TiNbRu2 (P4/mmm), (110) surface, 8.7 Å film by DFT (LDA) (remark: doubtful: it includes the strain energy of another functional's geometry) → surface energy 2.74 J/m²
Al3Sn (I4/mmm, tetragonal), (100) surface, 8.5 Å film by PET-OMAD-S (machine-learned potential) → surface energy 0.70 J/m²